DFT results

| Crystal | Space group | Method | Absorption cross section per particle volume (C_abs/V) for a small sphere immersed in water, 400 to 700 nm [μm²/μm³] | Absorption cross section per particle volume (C_abs/V) for a small sphere immersed in water, 700 to 1350 nm [μm²/μm³] |
|---|---|---|---|---|
| Ir5Zn2GaB2 | P4/mbm | DFT (r2SCAN) | 15 | 7.2 |
| Nb2B | I4/mcm | DFT (r2SCAN) | 11 | 3.7 |
| La₄ScZn₅ | P4/mmm | DFT (r2SCAN) | 20 | 4.8 |
| Cu₂Zn₅ | C2/c | DFT (r2SCAN) | 13 | 2.6 |
| Cu₄Ga₃ | R3̄ | DFT (r2SCAN) | 10 | 2.7 |
| D022 Mn₃Ge | - | DFT (r2SCAN) | 12 | 4.3 |
| V6RuGa | Pm-3 | DFT (r2SCAN) | 11 | 2.8 |
| Pd14InGa | P4/mmm | DFT (r2SCAN) | 18 | 3.6 |
| BaPdAu | P6̄m2 | DFT (r2SCAN) | 17 | 8.0 |
| SrCu4Ag | Cmmm | DFT (r2SCAN) | 30 | 3.9 |
| Mg6IrAg2 | P-3m1 | DFT (r2SCAN) | 15 | 3.8 |
| Sr4AgIn3 | P4/mmm | DFT (r2SCAN) | 33 | 6.5 |
| Zr3InS | Cmcm | DFT (r2SCAN) | 16 | 5.4 |
| CaNi5Ga2 | Immm | DFT (r2SCAN) | 20 | 4.0 |
| CaPd₃Sb₂ | C2/m | DFT (r2SCAN) | 23 | 6.2 |
| Ni₁₂GaAs₃ | P4/mmm | DFT (r2SCAN) | 18 | 2.2 |